| Crystal | System | Method | Remark | Result |
|---|---|---|---|---|
| amorphous mixed oxide of indium, gallium and zinc in the atomic proportions 5:1:6 | O atom (neighbours In at 2.14 Å (which has 6 O), In at 2.20 Å (5 O), In at 2.21 Å (6 O)), defect-free, melt-quenched sample 2, broadened by 1 eV, energy scale aligned to the experimental peak of ZnO | r2SCAN with half a core hole | such values missed their lab check; a learned potential made the glass | O K-edge onset energy (σ = 0.25 Mb) 530.85 eV; O K-edge XAS intensity-weighted average energy (IWAE, 528–548 eV) 538.10 eV; O K-edge NEXAFS peak position (1st of 2) 533.0 eV; E_peak (O K-edge XAS, 2nd of 2 peaks) 537.4 eV |
| InGaZnO4 in the amorphous phase | O atom (of those within 4 Å) whose 1s level changes most at an O vacancy (charge +2) | r2SCAN with half a core hole | such values missed their lab check; a learned potential made the glass; some sites include a lasting rearrangement of the glass | mean O K-edge onset energy of the 3 sites coordinated by 1 In and 2 Zn (at a cross section of 0.25 Mb, 1 eV broadening, aligned to the experimental ZnO peak) 531.42 eV; centre of gravity of the oxygen K-edge absorption spectrum over 528–548 eV, with 1 eV broadening and calibration to the measured peak of ZnO, averaged across 64 sites 538.68 eV; lowest O K-edge XAS centroid among 64 sites (528–548 eV window, 1 eV broadening, aligned to the experimental peak of ZnO) 538.09 eV; centre of gravity of the oxygen K-edge X-ray absorption from 528 to 548 eV, with 1 eV broadening and the energy scale set by the measured ZnO peak, largest of 64 site values 539.49 eV; 1-standard-deviation spread in the center of gravity of the O K-edge absorption spectrum over 64 sites 0.31 eV; O K-edge XAS centroid (528–548 eV, 1 eV broadening, calibrated to the measured ZnO peak), averaged over the 3 sites bonded to 2 Ga and 2 Zn 539.03 eV |
| amorphous mixed oxide of indium, gallium and zinc in the atomic proportions 5:1:3 | O atom (neighbours Ga at 1.83 Å (which has 4 O), Zn at 1.96 Å (4 O), In at 2.19 Å (6 O), In at 2.40 Å (6 O)), defect-free, melt-quenched sample 1, broadened by 1 eV, energy scale aligned to the experimental peak of ZnO | LAK with a full core hole on r2SCAN geometries | such values missed their lab check; a learned potential made the glass | O K-edge onset energy (σ = 0.25 Mb) 532.47 eV; O K-edge XAS intensity-weighted average energy (IWAE, 528–548 eV) 538.56 eV; O K-edge NEXAFS peak position (1st of 4) 534.0 eV; E_peak (O K-edge XAS, 2nd of 4 peaks) 536.6 eV; O K-edge photoabsorption peak location (no. 3 of 4) 539.6 eV; X-ray absorption peak energy E_p (O K edge, 4th of 4 peaks) 546.6 eV |
| amorphous mixed oxide of indium, gallium and zinc in the atomic proportions 1:3:6 | O atom (neighbours Zn at 1.90 Å (which has 4 O), Zn at 1.91 Å (4 O), In at 2.00 Å (4 O); 3.73 Å from the defect) at an O vacancy (charge +2; the missing O was bonded to 1 Ga and 2 Zn; nearest metals Ga at 1.8 Å, Zn at 2.6 Å, Zn at 3.0 Å, Zn at 3.3 Å and Zn at 3.5 Å), convolved with a 1 eV broadening function, energies calibrated on the observed peak of ZnO | r2SCAN with a full core hole | such values missed their lab check; a learned potential made the glass; includes a lasting rearrangement of the glass | O K-edge onset energy (σ = 0.25 Mb) 531.34 eV; O K-edge XAS intensity-weighted average energy (IWAE, 528–548 eV) 538.42 eV; O K-edge NEXAFS peak position (1st of 4) 535.8 eV; E_peak (O K-edge XAS, 2nd of 4 peaks) 536.9 eV; O K-edge photoabsorption peak location (no. 3 of 4) 543.7 eV; X-ray absorption peak energy E_p (O K edge, 4th of 4 peaks) 546.2 eV |
| amorphous In2O3 | O atom (neighbours In at 2.04 Å (which has 5 O), In at 2.06 Å (6 O), In at 2.09 Å (5 O)), defect-free, quenched sample 2, 1 eV broadening, energy scale calibrated to ZnO's measured peak | LAK with a full core hole on r2SCAN geometries | such values missed their lab check; a learned potential made the glass | O K-edge onset energy (σ = 0.25 Mb) 531.31 eV; O K-edge XAS intensity-weighted average energy (IWAE, 528–548 eV) 538.24 eV; O K-edge NEXAFS peak position (1st of 2) 533.8 eV; E_peak (O K-edge XAS, 2nd of 2 peaks) 537.7 eV |
| amorphous In-Zn mixed oxide with a molar In-to-Zn ratio of 1:1 | O atom (neighbours Zn at 2.04 Å (which has 4 O), In at 2.15 Å (6 O), In at 2.18 Å (6 O), In at 2.41 Å (6 O)), defect-free, melt-quenched sample 4, broadened by 1 eV, energy scale aligned to the experimental peak of ZnO | r2SCAN with half a core hole | such values missed their lab check; a learned potential made the glass | O K-edge onset energy (σ = 0.25 Mb) 531.46 eV; O K-edge XAS intensity-weighted average energy (IWAE, 528–548 eV) 538.01 eV; O K-edge NEXAFS peak position (1st of 3) 534.3 eV; E_peak (O K-edge XAS, 2nd of 3 peaks) 536.3 eV; O K-edge photoabsorption peak location (no. 3 of 3) 538.5 eV |
| amorphous mixed oxide of indium, gallium and zinc in the atomic proportions 10:1:1 | O atom (neighbours Ga at 1.85 Å (which has 4 O), In at 2.10 Å (6 O), In at 2.18 Å (6 O)), defect-free, melt-quenched sample 2, broadened by 1 eV, energy scale aligned to the experimental peak of ZnO | LAK with a full core hole on r2SCAN geometries | such values missed their lab check; a learned potential made the glass | O K-edge onset energy (σ = 0.25 Mb) 531.91 eV; O K-edge XAS intensity-weighted average energy (IWAE, 528–548 eV) 538.40 eV; O K-edge NEXAFS peak position (1st of 4) 533.7 eV; E_peak (O K-edge XAS, 2nd of 4 peaks) 536.8 eV; O K-edge photoabsorption peak location (no. 3 of 4) 540.8 eV; X-ray absorption peak energy E_p (O K edge, 4th of 4 peaks) 545.3 eV |
| amorphous In-Ga-Zn oxide (In:Ga:Zn = 3:1:1) | O atom (neighbours Ga at 1.98 Å (which has 5 O), Zn at 1.99 Å (4 O), In at 2.08 Å (5 O), In at 2.20 Å (6 O)), defect-free, quenched sample 1, 1 eV broadening, energy scale calibrated to ZnO's measured peak | r2SCAN with a full core hole | such values missed their lab check; a learned potential made the glass | O K-edge onset energy (σ = 0.25 Mb) 532.07 eV; O K-edge XAS intensity-weighted average energy (IWAE, 528–548 eV) 538.85 eV; O K-edge NEXAFS peak position (1st of 3) 535.3 eV; E_peak (O K-edge XAS, 2nd of 3 peaks) 540.0 eV; O K-edge photoabsorption peak location (no. 3 of 3) 546.2 eV |
| amorphous In-Ga-Zn oxide (In:Ga:Zn = 1:3:2) | O atom (neighbours Ga at 1.85 Å (which has 4 O), Ga at 1.86 Å (4 O), In at 2.30 Å (6 O); 2.38 Å from the defect) at an O vacancy (charge 0; the missing O was bonded to 1 In and 3 Ga; nearest metals Ga at 1.4 Å, Ga at 1.5 Å, Ga at 2.4 Å, In at 2.4 Å and Ga at 3.2 Å), 1 eV broadening, energy scale calibrated to ZnO's measured peak | r2SCAN with a full core hole | such values missed their lab check; a learned potential made the glass | O K-edge onset energy (σ = 0.25 Mb) 532.35 eV; O K-edge XAS intensity-weighted average energy (IWAE, 528–548 eV) 538.27 eV; O K-edge NEXAFS peak position (1st of 4) 533.7 eV; E_peak (O K-edge XAS, 2nd of 4 peaks) 535.8 eV; O K-edge photoabsorption peak location (no. 3 of 4) 538.1 eV; X-ray absorption peak energy E_p (O K edge, 4th of 4 peaks) 545.5 eV |
| amorphous mixed oxide of indium, gallium and zinc in the atomic proportions 2:1:1 | O atom (neighbours Zn at 1.97 Å (which has 4 O), In at 2.06 Å (5 O), In at 2.12 Å (5 O)), defect-free, melt-quenched sample 1, broadened by 1 eV, energy scale aligned to the experimental peak of ZnO | LAK with a full core hole on r2SCAN geometries | such values missed their lab check; a learned potential made the glass | O K-edge onset energy (σ = 0.25 Mb) 531.22 eV; O K-edge XAS intensity-weighted average energy (IWAE, 528–548 eV) 538.00 eV; O K-edge NEXAFS peak position (1st of 4) 532.8 eV; E_peak (O K-edge XAS, 2nd of 4 peaks) 536.9 eV; O K-edge photoabsorption peak location (no. 3 of 4) 539.7 eV; X-ray absorption peak energy E_p (O K edge, 4th of 4 peaks) 543.8 eV |
| amorphous mixed oxide of indium, gallium and zinc in the atomic proportions 2:1:2 | O atom (neighbours Ga at 1.83 Å (which has 4 O), Ga at 1.95 Å (5 O), In at 2.21 Å (6 O); 3.92 Å from the defect) at an O vacancy (charge 0; the missing O was bonded to 2 In, 1 Ga and 1 Zn; nearest metals Zn at 1.5 Å, In at 1.9 Å, Ga at 2.5 Å, In at 2.6 Å and Zn at 3.1 Å), convolved with a 1 eV broadening function, energies calibrated on the observed peak of ZnO | LAK with a full core hole on r2SCAN geometries | such values missed their lab check; a learned potential made the glass | O K-edge onset energy (σ = 0.25 Mb) 532.39 eV; O K-edge XAS intensity-weighted average energy (IWAE, 528–548 eV) 538.76 eV; O K-edge NEXAFS peak position (1st of 2) 534.4 eV; E_peak (O K-edge XAS, 2nd of 2 peaks) 537.3 eV |
| amorphous mixed oxide of indium, gallium and zinc in the atomic proportions 1:1:4 | O atom (neighbours Ga at 1.82 Å (which has 4 O), Zn at 1.98 Å (4 O), Zn at 2.04 Å (4 O), Zn at 2.13 Å (5 O)), defect-free, melt-quenched sample 3, broadened by 1 eV, energy scale aligned to the experimental peak of ZnO | LAK with a full core hole on r2SCAN geometries | such values missed their lab check; a learned potential made the glass | O K-edge onset energy (σ = 0.25 Mb) 532.26 eV; O K-edge XAS intensity-weighted average energy (IWAE, 528–548 eV) 538.74 eV; O K-edge NEXAFS peak position (1st of 2) 535.8 eV; E_peak (O K-edge XAS, 2nd of 2 peaks) 538.7 eV |
| amorphous In-Zn oxide (In:Zn = 1:3) | mean spectrum of 8 random O atoms, defect-free, quenched sample 4, 1 eV broadening, energy scale calibrated to ZnO's measured peak | r2SCAN with a full core hole | such values missed their lab check; a learned potential made the glass | O K-edge onset energy (σ = 0.25 Mb) 531.98 eV; O K-edge XAS intensity-weighted average energy (IWAE, 528–548 eV) 538.48 eV; O K-edge absorption peak energy (single peak) 534.4 eV |
| amorphous In-Ga-Zn oxide (In:Ga:Zn = 4:2:3) | O atom (of a hydroxyl; neighbours Zn at 2.02 Å (which has 5 O), Zn at 2.03 Å (4 O), In at 2.45 Å (6 O); H at 0.973 Å; 0.97 Å from the defect) at interstitial H (charge +1; as a hydroxyl; nearest metals Zn at 2.4 Å, In at 2.5 Å, Zn at 2.5 Å, In at 2.6 Å and In at 2.6 Å), 1 eV broadening, energy scale calibrated to ZnO's measured peak | LAK with a full core hole on r2SCAN geometries | such values missed their lab check; a learned potential made the glass | O K-edge onset energy (σ = 0.25 Mb) 533.25 eV; O K-edge XAS intensity-weighted average energy (IWAE, 528–548 eV) 539.21 eV; O K-edge NEXAFS peak position (1st of 3) 536.1 eV; E_peak (O K-edge XAS, 2nd of 3 peaks) 537.8 eV; O K-edge photoabsorption peak location (no. 3 of 3) 545.4 eV |
| amorphous In-Ga-Zn oxide (In:Ga:Zn = 3:1:2) | O atom (neighbours In at 2.13 Å (which has 6 O), In at 2.15 Å (6 O), In at 2.18 Å (5 O)), defect-free, quenched sample 2, 1 eV broadening, energy scale calibrated to ZnO's measured peak | r2SCAN with a full core hole | such values missed their lab check; a learned potential made the glass | O K-edge onset energy (σ = 0.25 Mb) 530.79 eV; O K-edge XAS intensity-weighted average energy (IWAE, 528–548 eV) 537.80 eV; O K-edge NEXAFS peak position (1st of 3) 533.0 eV; E_peak (O K-edge XAS, 2nd of 3 peaks) 535.1 eV; O K-edge photoabsorption peak location (no. 3 of 3) 539.0 eV |
| amorphous mixed oxide of indium, gallium and zinc in the atomic proportions 4:1:1 | O atom (neighbours In at 2.04 Å (which has 5 O), In at 2.08 Å (5 O), In at 2.11 Å (5 O)), defect-free, melt-quenched sample 2, broadened by 1 eV, energy scale aligned to the experimental peak of ZnO | r2SCAN with a full core hole | such values missed their lab check; a learned potential made the glass | O K-edge onset energy (σ = 0.25 Mb) 531.55 eV; O K-edge XAS intensity-weighted average energy (IWAE, 528–548 eV) 538.42 eV; O K-edge NEXAFS peak position (1st of 4) 533.3 eV; E_peak (O K-edge XAS, 2nd of 4 peaks) 536.8 eV; O K-edge photoabsorption peak location (no. 3 of 4) 541.2 eV; X-ray absorption peak energy E_p (O K edge, 4th of 4 peaks) 544.5 eV |